Computed values

When monoclinic Cd₅HgTe₆ (C2/m) is calculated with PW91, the density of states within about 0.4 eV of the Fermi energy is 0.212 states/eV per atom.
When hexagonal TaRuN₂ (P6̄) (P = 6 GPa) is calculated with LDA, the density of states within about 0.4 eV of the Fermi energy is 0.640 states/eV per atom.
When orthorhombic Fe₂HfSi₂ (Pbcm) ((100) plane strained biaxially by -4.5%, remaining dimensions unchanged) is calculated with GGA-PBE, the density of states within about 0.4 eV of the Fermi energy is 0.600 states/eV per atom, the spin polarization near the Fermi level is -6.62 %, the largest local magnetic moment (spin contribution) is 0.955 μ_B and the average in-plane stress (tensile positive) is -27.40 GPa.
We ran GGA-PBE on trigonal GaAlNAs (P3m1) (+2% isotropic strain within the (0001) plane) and found that its density of states within about 0.4 eV of the Fermi energy is 0.098 states/eV per atom, its strain-induced change in total energy is 6.967 meV atom⁻¹ and its average in-plane stress (tensile positive) is 3.176 GPa.
When orthorhombic HfVO₄ (Pmc2₁) is calculated with LDA, the density of states within about 0.4 eV of the Fermi energy is 0.298 states/eV per atom, the spin polarization near the Fermi level is 46.37 % and the largest local magnetic moment (spin contribution) is 0.797 μ_B.
When hexagonal AuGaS₂ (P6̄m2) is calculated with LDA, the density of states within about 0.4 eV of the Fermi energy is 0.403 states/eV per atom.
We ran r²SCAN on Hf3Ti2Ga3 (P63/mcm) (remark: doubtful: the average over energy may be far from the value at the Fermi level itself, and can even change the other way) and found that its density of states within about 0.4 eV of the Fermi energy is 0.780 states/eV per atom.
We ran GGA-PBE on monoclinic Nb₃CN₂ (C2/m) and found that its density of states within about 0.4 eV of the Fermi energy is 0.435 states/eV per atom.
We ran rev-vdW-DF2 on monoclinic HfWN₂ (C2/m) and found that its density of states within about 0.4 eV of the Fermi energy is 0.327 states/eV per atom.
When TiIr3O8 (C2/m) (+3.6% uniaxial strain along [010]) is calculated with GGA-PBE, the density of states within about 0.4 eV of the Fermi energy is 0.435 states/eV per atom, the strain-induced change in total energy is 15.62 meV atom⁻¹ and the axial stress under uniaxial loading (tensile positive) is 13.06 GPa.
When RuCoSi4 (R-3m) is calculated with r²SCAN, the density of states within about 0.4 eV of the Fermi energy is 0.370 states/eV per atom.
We ran LDA on trigonal ordered Mo₂Se₀.₅S₀.₅ (P3m1) (lattice fixed to that of Bi₄SeS) and found that its density of states within about 0.4 eV of the Fermi energy is 0.780 states/eV per atom.